{"compound": "TaMo2S3Se3", "space_group": "Cm", "system": "two-dimensional crystal, 2-layer", "method": "r2SCAN+D3(BJ)", "density of states within about 0.2 eV of the Fermi level [states/eV per atom]": 0.338}
{"compound": "tolbachite (CuCl2)", "space_group": "C2/m", "system": "sheet, 2 layers", "method": "rev-vdW-DF2", "density of states within about 0.2 eV of the Fermi level [states/eV per atom]": 0.397, "spin polarisation near the Fermi level [%]": -21.20, "largest spin moment on one atom [μB]": 0.461}
{"compound": "chromium diphosphide", "space_group": "C2/m", "method": "OFR2", "density of states within about 0.2 eV of the Fermi level [states/eV per atom]": 0.237}
{"compound": "La3Ni4Si2", "space_group": "C2/m", "method": "DFT (PBEsol)", "density of states within about 0.2 eV of the Fermi level [states/eV per atom]": 0.785, "shear modulus (Hill average) [GPa]": 26.51, "Young's modulus (Hill average) [GPa]": 72.17, "Poisson's ratio (Hill average)": 0.361, "longitudinal speed of sound in a polycrystal [km/s]": 4.207, "transverse speed of sound in a polycrystal [km/s]": 1.961}
{"compound": "Rh2AgGa2", "space_group": "P4/mbm", "method": "HSEsol", "density of states within about 0.2 eV of the Fermi level [states/eV per atom]": 0.299}
{"compound": "Mg2PdBi", "space_group": "P4/mmm", "method": "DFT-LDA", "density of states within about 0.2 eV of the Fermi level [states/eV per atom]": 0.395}
{"compound": "HfPd2Au6", "system": "(100) film, about 12 Å thick (on the ordered crystal's own axes), with Hg for the outermost Au", "method": "HSE06 hybrid DFT", "density of states within about 0.2 eV of the Fermi level [states/eV per atom]": 0.299}
{"compound": "VPd3", "space_group": "Pm-3m", "system": "(111) surface, 4.4 Å film", "method": "DFT-LDA", "density of states within about 0.2 eV of the Fermi level [states/eV per atom]": 1.270, "spin polarisation near the Fermi level [%]": 38.29, "largest spin moment on one atom [μB]": 1.443}
{"compound": "Ga5Al7", "space_group": "C2/m", "system": "(100) surface plane, film thickness 6.6 Å", "method": "OFR2", "remark": "doubtful", "density of states within about 0.2 eV of the Fermi level [states/eV per atom]": 0.479}
{"compound": "Hf2WSi2", "space_group": "P4/mbm", "system": "(100) surface plane, film thickness 13.2 Å", "method": "MS-PBEl", "density of states within about 0.2 eV of the Fermi level [states/eV per atom]": 0.628}
{"compound": "LaAuCuGa2", "space_group": "P4/nmm", "method": "HSE06 hybrid DFT", "density of states within about 0.2 eV of the Fermi level [states/eV per atom]": 0.473}
{"compound": "MoCr2", "space_group": "P63/mmc", "system": "(10-10) surface plane, film thickness 12.4 Å", "method": "HSE06 hybrid DFT", "density of states within about 0.2 eV of the Fermi level [states/eV per atom]": 0.729}